compound, symmetry, system, observed, functional, result
Ta6Co16Si7 G phase, -, -, -, r2SCAN, mass density 10.74 g/cm^3; signed distance to the hull of all other phases (positive above) -30 meV/atom; cohesive energy of the solid 5.86 eV/atom; density of states at the Fermi energy 0.70 per eV per atom
Mg2B, P-3m1, -, -, r2SCAN, mass density 2.08 g/cm^3; signed distance to the hull of all other phases (positive above) 22 meV/atom; cohesive energy of the solid 3.27 eV/atom; density of states at the Fermi energy 0.26 per eV per atom
α-Al2O3, -, treated as non-magnetic, "Al2O3 (hexagonal, R-3c): density 3970 kg/m³, cohesive energy 6.342 eV per atom (0 K)", r2SCAN, mass density 3.99 g/cm^3; cohesive energy of the solid 6.45 eV/atom
L21 ScCu2In, -, -, -, r2SCAN, mass density 7.40 g/cm^3; signed distance to the hull of all other phases (positive above) 9 meV/atom; cohesive energy of the solid 3.91 eV/atom; density of states at the Fermi energy 0.36 per eV per atom
YThN2, P4/mmm, -, -, r2SCAN, mass density 8.99 g/cm^3; signed distance to the hull of all other phases (positive above) 28 meV/atom; cohesive energy of the solid 6.73 eV/atom; density of states at the Fermi energy 0.26 per eV per atom
MnNi2, Cmmm, -, -, r2SCAN, mass density 8.30 g/cm^3; signed distance to the hull of all other phases (positive above) 39 meV/atom; cohesive energy of the solid 4.37 eV/atom; density of states at the Fermi energy 0.54 per eV per atom
Ba2Bi2O5, P21/c, -, -, r2SCAN, mass density 7.56 g/cm^3; signed distance to the hull of all other phases (positive above) -21 meV/atom; cohesive energy of the solid 4.63 eV/atom
Cd3Te2S, P3m1, -, -, r2SCAN, mass density 5.44 g/cm^3; signed distance to the hull of all other phases (positive above) 46 meV/atom; cohesive energy of the solid 2.39 eV/atom
Sc5ZrN4, C2/m, -, -, r2SCAN, mass density 4.37 g/cm^3; signed distance to the hull of all other phases (positive above) 58 meV/atom; cohesive energy of the solid 6.20 eV/atom; density of states at the Fermi energy 0.31 per eV per atom
ScHf, P-6m2, -, -, r2SCAN, mass density 8.00 g/cm^3; signed distance to the hull of all other phases (positive above) 39 meV/atom; cohesive energy of the solid 5.16 eV/atom; density of states at the Fermi energy 1.12 per eV per atom
Ba3Bi2TeO9, P-3c1, -, -, r2SCAN, mass density 7.39 g/cm^3; signed distance to the hull of all other phases (positive above) -4 meV/atom; cohesive energy of the solid 4.67 eV/atom
ScPt2Si, Cmcm, -, -, r2SCAN, mass density 12.11 g/cm^3; signed distance to the hull of all other phases (positive above) -4 meV/atom; cohesive energy of the solid 6.23 eV/atom; density of states at the Fermi energy 0.25 per eV per atom
MnAl3, Pnma, -, MnAl3 (phase not stated): density 3.896 g/cm³ (X-ray), r2SCAN, mass density 3.88 g/cm^3; signed distance to the hull of all other phases (positive above) 88 meV/atom; cohesive energy of the solid 3.64 eV/atom; density of states at the Fermi energy 0.40 per eV per atom
SrGa2Si2O8, Pnma, -, -, r2SCAN, mass density 3.76 g/cm^3; signed distance to the hull of all other phases (positive above) 20 meV/atom; cohesive energy of the solid 5.80 eV/atom
Ba4Y3F17, P1, -, -, r2SCAN, mass density 5.27 g/cm^3; signed distance to the hull of all other phases (positive above) -15 meV/atom; cohesive energy of the solid 5.85 eV/atom
Sn3Te4, R-3m, -, -, r2SCAN+rVV10, mass density 6.44 g/cm^3; signed distance to the hull of all other phases (positive above) -1 meV/atom; cohesive energy of the solid 3.17 eV/atom; density of states at the Fermi energy 0.56 per eV per atom
cubic TiC, -, -, "density 4.94 g/cm³ (cubic, single crystal, 298 K), cohesive energy 1370 kJ/mol (B1)", r2SCAN, mass density 4.91 g/cm^3; signed distance to the hull of all other phases (positive above) -47 meV/atom; cohesive energy of the solid 7.12 eV/atom; density of states at the Fermi energy 0.12 per eV per atom
Sr3Si2As4, C2/c, -, -, r2SCAN+rVV10, mass density 4.27 g/cm^3; signed distance to the hull of all other phases (positive above) -55 meV/atom; cohesive energy of the solid 4.09 eV/atom
Ba2MgAsP, Cmc21, -, -, r2SCAN, mass density 4.25 g/cm^3; signed distance to the hull of all other phases (positive above) 8 meV/atom; cohesive energy of the solid 3.64 eV/atom
orthorhombic CaBi2Ta2O9, -, -, -, r2SCAN, mass density 8.55 g/cm^3; signed distance to the hull of all other phases (positive above) -25 meV/atom; cohesive energy of the solid 6.04 eV/atom
Cs2ZrO3, Cmcm, -, "density 5.2 g/cm³ (orthorhombic, theoretical (X-ray) density)", r2SCAN, mass density 5.15 g/cm^3; signed distance to the hull of all other phases (positive above) -70 meV/atom; cohesive energy of the solid 5.25 eV/atom
Cd2Ge2As3P, C2, -, -, r2SCAN+rVV10, mass density 5.37 g/cm^3; signed distance to the hull of all other phases (positive above) 2 meV/atom; cohesive energy of the solid 3.08 eV/atom
Li2NiSn2, I41/amd, -, -, r2SCAN, mass density 5.73 g/cm^3; signed distance to the hull of all other phases (positive above) -2 meV/atom; cohesive energy of the solid 3.20 eV/atom; density of states at the Fermi energy 0.38 per eV per atom
Ca2Sn3O8, R-3m, -, -, r2SCAN, mass density 5.18 g/cm^3; signed distance to the hull of all other phases (positive above) 27 meV/atom; cohesive energy of the solid 5.15 eV/atom